Calculations on TlIn2PuI6 (R3) with r²SCAN+rVV10 shifted to the HSE06 gap yield a computed absorption onset relative to the band gap of 0.17 eV, a threshold energy for direct absorption of 10 per micrometer of 4.01 eV, a linear absorption coefficient (direct transitions, 589 nm) of 0.39 per μm and a maximum theoretical PV efficiency for a 0.5-micrometer-thick absorber (direct absorption only) of 15.6 %.
With r²SCAN+rVV10 shifted to the HSE06 gap, we obtain for C2H18N18 (P-1) a computed absorption onset relative to the band gap of 0.05 eV, a threshold energy for direct absorption of 10 per micrometer of 3.61 eV, a linear absorption coefficient (direct transitions, 589 nm) of 0.00 per μm and a maximum theoretical PV efficiency for a 0.5-micrometer-thick absorber (direct absorption only) of 1.6 %.
Calculations on NbOIBrCl (C2) with r²SCAN+rVV10 shifted to the HSE06 gap yield a computed absorption onset relative to the band gap of 0.10 eV, a threshold energy for direct absorption of 10 per micrometer of 2.67 eV, a linear absorption coefficient (direct transitions, 589 nm) of 0.00 per μm and a maximum theoretical PV efficiency for a 0.5-micrometer-thick absorber (direct absorption only) of 17.9 %.
With r²SCAN+rVV10 shifted to the HSE06 gap, we obtain for HgGaSeBr (P3m1) a computed absorption onset relative to the band gap of 0.84 eV, a threshold energy for direct absorption of 10 per micrometer of 2.78 eV, a linear absorption coefficient (direct transitions, 589 nm) of 0.00 per μm and a maximum theoretical PV efficiency for a 0.5-micrometer-thick absorber (direct absorption only) of 8.5 %.
Calculations on CsK2Au3P2 (R-3m) with r²SCAN+rVV10 shifted to the HSE06 gap yield a computed absorption onset relative to the band gap of 0.04 eV, a threshold energy for direct absorption of 10 per micrometer of 2.17 eV, a linear absorption coefficient (direct transitions, 589 nm) of 7.4 per μm and a maximum theoretical PV efficiency for a 0.5-micrometer-thick absorber (direct absorption only) of 28.1 %.
With r²SCAN shifted to the HSE06 gap, we obtain for Li2MgCdAs2 (P-4m2) a computed absorption onset relative to the band gap of 0.06 eV, a threshold energy for direct absorption of 10 per micrometer of 2.65 eV, a linear absorption coefficient (direct transitions, 589 nm) of 4.7 per μm and a maximum theoretical PV efficiency for a 0.5-micrometer-thick absorber (direct absorption only) of 28.5 %.
With r²SCAN+rVV10 shifted to the HSE06 gap, we obtain for (O2)AuF6 (P-1) a computed absorption onset relative to the band gap of 0.06 eV, a threshold energy for direct absorption of 10 per micrometer of 2.06 eV, a linear absorption coefficient (direct transitions, 589 nm) of 13 per μm and a maximum theoretical PV efficiency for a 0.5-micrometer-thick absorber (direct absorption only) of 25.9 %.
Calculations on SnSi2Te6 (C2/c) with r²SCAN+rVV10 shifted to the HSE06 gap yield a computed absorption onset relative to the band gap of 0.29 eV, a threshold energy for direct absorption of 10 per micrometer of 1.15 eV, a linear absorption coefficient (direct transitions, 589 nm) of 28 per μm and a maximum theoretical PV efficiency for a 0.5-micrometer-thick absorber (direct absorption only) of 15.6 %.
With r²SCAN+rVV10 shifted to the HSE06 gap, we obtain for K2C6O4Br2·2H2O (P21/c) a computed absorption onset relative to the band gap of 0.02 eV, a threshold energy for direct absorption of 10 per micrometer of 3.02 eV, a linear absorption coefficient (direct transitions, 589 nm) of 0.00 per μm and a maximum theoretical PV efficiency for a 0.5-micrometer-thick absorber (direct absorption only) of 13.7 %.
With r²SCAN+rVV10 shifted to the HSE06 gap, we obtain for BaZrSe2S (P4/mmm) a computed absorption onset relative to the band gap of 0.48 eV, a threshold energy for direct absorption of 10 per micrometer of 1.75 eV, a linear absorption coefficient (direct transitions, 589 nm) of 19 per μm and a maximum theoretical PV efficiency for a 0.5-micrometer-thick absorber (direct absorption only) of 17.5 %.
Calculations on Ga23O27N5 (P1) with r²SCAN shifted to the HSE06 gap yield a computed absorption onset relative to the band gap of 1.02 eV, a threshold energy for direct absorption of 10 per micrometer of 5.27 eV, a linear absorption coefficient (direct transitions, 589 nm) of 0.00 per μm and a maximum theoretical PV efficiency for a 0.5-micrometer-thick absorber (direct absorption only) of 3.7 %.
Calculations on HgScPuO6 (P-31c) with r²SCAN shifted to the HSE06 gap yield a computed absorption onset relative to the band gap of 0.35 eV, a threshold energy for direct absorption of 10 per micrometer of 3.05 eV, a linear absorption coefficient (direct transitions, 589 nm) of 0.00 per μm and a maximum theoretical PV efficiency for a 0.5-micrometer-thick absorber (direct absorption only) of 6.5 %.
With r²SCAN shifted to the HSE06 gap, we obtain for SrCaZnP2 (Cmc2_1) a computed absorption onset relative to the band gap of 0.33 eV, a threshold energy for direct absorption of 10 per micrometer of 2.76 eV, a linear absorption coefficient (direct transitions, 589 nm) of 2.4 per μm and a maximum theoretical PV efficiency for a 0.5-micrometer-thick absorber (direct absorption only) of 19.2 %.
With r²SCAN+rVV10 shifted to the HSE06 gap, we obtain for TlSO2Br (Pmmn) a computed absorption onset relative to the band gap of 0.03 eV, a threshold energy for direct absorption of 10 per micrometer of 2.68 eV, a linear absorption coefficient (direct transitions, 589 nm) of 0.00 per μm and a maximum theoretical PV efficiency for a 0.5-micrometer-thick absorber (direct absorption only) of 9.1 %.
With r²SCAN shifted to the HSE06 gap, we obtain for CuNbO3 (P-1) a computed absorption onset relative to the band gap of 0.21 eV, a threshold energy for direct absorption of 10 per micrometer of 2.61 eV, a linear absorption coefficient (direct transitions, 589 nm) of 0.00 per μm and a maximum theoretical PV efficiency for a 0.5-micrometer-thick absorber (direct absorption only) of 10.5 %.
Calculations on BaIrSbO6 (P312) with r²SCAN shifted to the HSE06 gap yield a computed absorption onset relative to the band gap of 0.12 eV, a threshold energy for direct absorption of 10 per micrometer of 1.77 eV and a maximum theoretical PV efficiency for a 0.5-micrometer-thick absorber (direct absorption only) of 23.0 %.
Calculations on C8H8CuN6O4 (P2_1/c) with r²SCAN+rVV10 shifted to the HSE06 gap yield a computed absorption onset relative to the band gap of 0.30 eV, a threshold energy for direct absorption of 10 per micrometer of 3.38 eV, a linear absorption coefficient (direct transitions, 589 nm) of 0.00 per μm and a maximum theoretical PV efficiency for a 0.5-micrometer-thick absorber (direct absorption only) of 6.8 %.
With r²SCAN+rVV10 shifted to the HSE06 gap, we obtain for Cs2TiI5Br (I4mm) a computed absorption onset relative to the band gap of 0.13 eV, a threshold energy for direct absorption of 10 per micrometer of 2.18 eV, a linear absorption coefficient (direct transitions, 589 nm) of 6.5 per μm and a maximum theoretical PV efficiency for a 0.5-micrometer-thick absorber (direct absorption only) of 23.9 %.
Calculations on YH2Cl (R-3m) with r²SCAN+rVV10 shifted to the HSE06 gap yield a computed absorption onset relative to the band gap of 0.20 eV, a threshold energy for direct absorption of 10 per micrometer of 2.69 eV, a linear absorption coefficient (direct transitions, 589 nm) of 0.00 per μm and a maximum theoretical PV efficiency for a 0.5-micrometer-thick absorber (direct absorption only) of 8.6 %.
Calculations on NaCmSe2 (R-3m) with r²SCAN+rVV10 shifted to the HSE06 gap yield a computed absorption onset relative to the band gap of 0.06 eV, a threshold energy for direct absorption of 10 per micrometer of 3.03 eV, a linear absorption coefficient (direct transitions, 589 nm) of 0.00 per μm and a maximum theoretical PV efficiency for a 0.5-micrometer-thick absorber (direct absorption only) of 9.0 %.
Calculations on Rb5InPb8 (R-3m) with r²SCAN shifted to the HSE06 gap yield a computed absorption onset relative to the band gap of 0.06 eV, a threshold energy for direct absorption of 10 per micrometer of 0.63 eV, a linear absorption coefficient (direct transitions, 589 nm) of 55 per μm and a maximum theoretical PV efficiency for a 0.5-micrometer-thick absorber (direct absorption only) of 8.5 %.
With r²SCAN shifted to the HSE06 gap, we obtain for CuCd2InS4 (I-42m) a computed absorption onset relative to the band gap of 0.05 eV, a threshold energy for direct absorption of 10 per micrometer of 2.86 eV, a linear absorption coefficient (direct transitions, 589 nm) of 6.3 per μm and a maximum theoretical PV efficiency for a 0.5-micrometer-thick absorber (direct absorption only) of 30.8 %.
With r²SCAN+rVV10 shifted to the HSE06 gap, we obtain for CsNb6I11 (P6_322) a computed absorption onset relative to the band gap of 0.08 eV, a threshold energy for direct absorption of 10 per micrometer of 3.17 eV, a linear absorption coefficient (direct transitions, 589 nm) of 2.9 per μm and a maximum theoretical PV efficiency for a 0.5-micrometer-thick absorber (direct absorption only) of 27.8 %.
Calculations on Bi4Te3S3 (R3m) with r²SCAN+rVV10 shifted to the HSE06 gap yield a computed absorption onset relative to the band gap of 0.07 eV, a threshold energy for direct absorption of 10 per micrometer of 1.73 eV, a linear absorption coefficient (direct transitions, 589 nm) of 34 per μm and a maximum theoretical PV efficiency for a 0.5-micrometer-thick absorber (direct absorption only) of 21.2 %.